crystal, space group, system, functional, remark, result
CoPdNi2, R3m, "(11-20) surface, 6.4 Å film", DFT-HSE06, -, highest spin moment of any atom 2.247 μ_B
IrO3Sr, P6_3mc, -, DFT-PBEsol, -, density of states within about 0.4 eV of the Fermi energy 0.432 states/eV per atom
CdInPSe, R3m, -, DFT-r2SCAN, -, electron band mass 0.08 mₑ
GaGePt2Y, P4/nmm, -, DFT-PBEsol, -, lowest optical-branch frequency at the BZ center (negative for an imaginary mode) 44.73 cm-1
Ge4Ir3La2Mg, C222, "Pb-on-Ge substitution (site 1 of 3), 1 in 12", r²SCAN+SOC, -, density of states within about 0.4 eV of the Fermi energy 0.536 states/eV per atom
Cu2O3 (010), Fdd2, 11.9 Å film, HISS, -, electron affinity 6.53 eV
ScAlN2, P4mm, "Ti substituting for Sc (site 1 of 3), 1 in 12", DFT-PBEsol, -, substitution energy E_sub 0.13 eV
Ge3Hf3N8, C2, "Si-on-Ge substitution (site 1 of 2), 1 in 6", AM05, doubtful: it includes the strain energy of another functional's geometry, substitution energy E_sub -1.82 eV
Ag8Cu, P-1, -, TM, doubtful: it includes the strain energy of another functional's geometry, ΔE_f 0.05 eV/atom
NiSi, -, "(001) film, about 11 Å thick, with Hf for the outermost Ni", optB88-vdW, -, calculated band gap E_g 0.00 eV
Ti4Al, Imma, "(100) surface, 4.4 Å film", rev-vdW-DF2, -, density of states within about 0.2 eV of the Fermi energy 2.008 states/eV per atom
O4VZr, P2/c, "neutral interstitial H atom, 24-atom cell", DFT-PBEsol, -, density of states within about 0.4 eV of the Fermi energy 0.365 states/eV per atom; spin polarization near the Fermi level 98.63 %; total spin moment per cell 5 μ_B; highest spin moment of any atom 1.112 μ_B